ferroelectric orthorhombic HfO₂, nitrogen-tantalum pair (N_O–Ta_Hf), charge +1, spin 1/2, on the O site with 3 Hf at a mean 2.10 Å, about C1 symmetry, nucleus: N with 1 Ta at 2.00 Å and 2 Hf at 2.25 to 2.26 Å, part of the defect and with the most spin / r2SCAN on HSE06 geometries (remark: the electron may be partly the host's own) / ¹⁴N nuclear quadrupole coupling constant 5.46 MHz / Voronoi spin population of the atom 0.807 electrons
cubic BN, beryllium-hydrogen pair (Be_B–Hᵢ), charge -1, spin 1/2, about C3v symmetry, nucleus: N with 4 B at 1.55 to 1.57 Å, 3.19 Å from the atom with the most spin, mean of 3 alike / r2SCAN on HSE06 geometries (remark: this charge is never the stable one) / ¹⁴N nuclear quadrupole coupling constant -0.29 MHz / Voronoi spin population of the atom 0.008 electrons
α-Al₂O₃, nitrogen-silicon pair (N_O–Si_Al), charge +1, spin 1/2, about C1 symmetry, nucleus: N with 1 Si at 1.80 Å and 3 Al at 1.93 to 2.16 Å, part of the defect and with the most spin / r2SCAN on HSE06 geometries / ¹⁴N nuclear quadrupole coupling constant 5.53 MHz / Voronoi spin population of the atom 0.799 electrons
cubic O₃Y₂, nitrogen-vacancy pair (N_O–Va_O), charge +2, spin 1/2, about C1 symmetry, nucleus: N with 4 Y at 2.21 to 2.89 Å, part of the defect and with the most spin / r2SCAN on HSE06 geometries / ¹⁴N nuclear quadrupole coupling constant 5.96 MHz / Voronoi spin population of the atom 0.853 electrons
wurtzite GaN, scandium-zinc pair (Sc_Ga–Zn_Ga), charge 0, spin 1/2, about Cs symmetry, nucleus: N with 3 Ga at 1.95 Å and 1 Zn at 2.22 Å, with the most spin / r2SCAN on HSE06 geometries / ¹⁴N nuclear quadrupole coupling constant 2.17 MHz / Voronoi spin population of the atom 0.392 electrons
beta-N₄Si₃, hafnium-vacancy pair (Hf_Si–Va_N), charge 0, spin 1/2, on the N site with 3 Si at a mean 1.73 Å, about Cs symmetry, nucleus: N with 3 Si at 1.72 to 1.73 Å, 3.82 Å from the atom with the most spin, mean of 2 alike / r2SCAN on HSE06 geometries / ¹⁴N nuclear quadrupole coupling constant -2.19 MHz / Voronoi spin population of the atom 0.014 electrons